Simulation summary

r²SCAN gives AlGaS2Se (No. 8) a heat of formation of -0.96 eV per atom.

RPA@r2SCAN predicts that WMoSe4 (Cmm2) has a heat of formation of -0.67 eV per atom.

HSE predicts that CsTlCu2Br4 (No. 23) (remark: doubtful: it relaxed to a cell whose proportions differ from the given one's by over 8%) has a heat of formation of -1.01 eV per atom.

r²SCAN predicts that TaV3Ir2Co4 (No. 31) has a heat of formation of -0.22 eV per atom.

GGA-PBEsol gives TiVFeCo (F-43m) a heat of formation of -0.26 eV per atom.

r²SCAN gives Y6NbO12 (No. 148) a heat of formation of -3.68 eV per atom.

r²SCAN predicts that Co2Sn3 (P63/mmc) has a heat of formation of 0.10 eV per atom.

GGA-PBEsol gives Zr3GaN (No. 63) a heat of formation of -1.19 eV per atom.

GGA-PBEsol gives Hf2SC MAX phase a heat of formation of -1.47 eV per atom.

HSE predicts that CoPtNi2Si5 (No. 156) (remark: doubtful: it includes the strain energy of another functional's geometry) has a heat of formation of -0.34 eV per atom.

r²SCAN gives AlBi2Se4 (R-3m) (remark: doubtful: it includes the strain energy of another functional's geometry) a heat of formation of -0.42 eV per atom.

PET-OMat-S (machine-learned potential) predicts that CoNi2Pd2Cu3 (No. 99) has a heat of formation of 0.02 eV per atom.

GGA-PBEsol predicts that Cu3AgZn2Si2Se8 (No. 5) has a heat of formation of -0.36 eV per atom.

GGA-PBEsol gives MnFe5Tl4 (P4/mmm) a heat of formation of 0.57 eV per atom.

PET-OMat-S (machine-learned potential) gives TaTiCo4Mo2 (No. 115) a heat of formation of 0.08 eV per atom.

HSE gives Ta2CrCo (No. 123) a heat of formation of 0.23 eV per atom.